DFT results

Within DFT (r2SCAN), Si_Al^× in Zr3CuAl3Si2 (P31m) (calculated in a cell of 54 atoms) is found to have a near-Fermi-level density of states (DOS, window half-width ≈ 0.4 eV) of 0.368 states/eV per atom.
Within r2SCAN+SOC, Ru_Ir in ZrIr2Zn (Fm-3m) (1 of 16 replaced) is found to have a near-Fermi-level density of states (DOS, window half-width ≈ 0.4 eV) of 0.177 states/eV per atom.
Within DFT (r2SCAN), H_i^× in Sc2Te (I4/mmm) (calculated in a cell of 30 atoms) is found to have a near-Fermi-level density of states (DOS, window half-width ≈ 0.4 eV) of 0.827 states/eV per atom.
Within r2SCAN+rVV10, FeNi5B6 (Amm2) is found to have a near-Fermi-level density of states (DOS, window half-width ≈ 0.4 eV) of 0.304 states/eV per atom, a spin polarization near the Fermi level of -4.85 % and a maximum spin magnetic moment on a single atom of 1.587 μB.
TiSnS4 (Pnc2) was studied in DFT (r2SCAN), where its near-Fermi-level density of states (DOS, window half-width ≈ 0.4 eV) equals 0.139 states/eV per atom.
Within DFT-LDA, Hg_Mg in MgLa2Cu4Si3 (P-4m2) (1 of 4 replaced) is found to have a near-Fermi-level density of states (DOS, window half-width ≈ 0.4 eV) of 0.428 states/eV per atom.
Mo_V (site 3 of 3) in HfV3In2C2 (P3m1) (1 of 12 replaced) was studied in r2SCAN+SOC, where its near-Fermi-level density of states (DOS, window half-width ≈ 0.4 eV) equals 0.616 states/eV per atom.
O_N (site 3 of 4) in Hf3Ti5N8 (R-3m) (doped with 12.5% oxygen) was studied in hybrid DFT (HSE06), where its near-Fermi-level density of states (DOS, window half-width ≈ 0.4 eV) equals 0.314 states/eV per atom.
Within r2SCAN+rVV10, a neutral Mg vacancy (10-fold site) in Ba2Mg6Ge3 (P31m) (33-atom cell) is found to have a near-Fermi-level density of states (DOS, window half-width ≈ 0.4 eV) of 0.358 states/eV per atom.
Hf3Zr3P2As2 (Cm) was studied in r2SCAN+D3(BJ)+SOC, where its near-Fermi-level density of states (DOS, window half-width ≈ 0.4 eV) equals 0.504 states/eV per atom.
Within MS-B86bl, a freestanding sheet of NbMn2S6 is found to have a near-Fermi-level density of states (DOS, window half-width ≈ 0.4 eV) of 0.312 states/eV per atom, a spin polarization near the Fermi level of -62.10 % and a maximum spin magnetic moment on a single atom of 2.791 μB.
Within DFT (PBEsol), Hf_Al^× in HfPt5Al (P4/mmm) (calculated in a cell of 28 atoms) is found to have a near-Fermi-level density of states (DOS, window half-width ≈ 0.4 eV) of 0.297 states/eV per atom.
Nb9Ni2Pt16 (Immm) (near pair) was studied in hybrid DFT (HSE06), where its near-Fermi-level density of states (DOS, window half-width ≈ 0.4 eV) equals 0.453 states/eV per atom.
Within hybrid DFT (HSE06), Vac_Pd^× (site 5 of 5) in CrPd14Te (P4/mmm) (calculated in a cell of 32 atoms) is found to have a near-Fermi-level density of states (DOS, window half-width ≈ 0.4 eV) of 0.624 states/eV per atom, a spin polarization near the Fermi level of 37.12 %, a total spin moment per cell of 3.329 μB and a maximum spin magnetic moment on a single atom of 3.671 μB.
Within DFT (PBEsol), Vac_Sr^× (site 2 of 2) in Sr3Ta2TiO9 (P-3m1) (calculated in a cell of 30 atoms) is found to have a near-Fermi-level density of states (DOS, window half-width ≈ 0.4 eV) of 0.199 states/eV per atom.
Within hybrid DFT (HSE06), W_Ta in Ta4CuTe4Se4 (I-4m2) (1 of 8 replaced) is found to have a near-Fermi-level density of states (DOS, window half-width ≈ 0.4 eV) of 0.347 states/eV per atom.